Calculated properties

ordered Hf0.5Zr0.5O2 (space group No. 7), W-vacancy pair (W(Hf)–V(Zr)), polar orthorhombic phase, Hf and Zr in alternate (001) planes, charge -1, spin 1/2, about C1 symmetry, nucleus: O with 1 Hf at 2.12 Å, 1 Zr at 2.13 Å and 1 O at 2.22 Å, with the most spin / hybrid DFT (HSE06) (remark: this charge is never the stable one) / ¹⁷O A_iso: -46.3 MHz / ¹⁷O dipolar hyperfine coupling T (A∥ = a_iso + 2T): -124 MHz / oxygen-17 quadrupole coupling constant (QCC): -13.7 MHz / quadrupole asymmetry parameter: 0.29 / Voronoi spin population of the atom: 0.819 electrons / local s-channel spin population (PAW-sphere projection): 0.012 electrons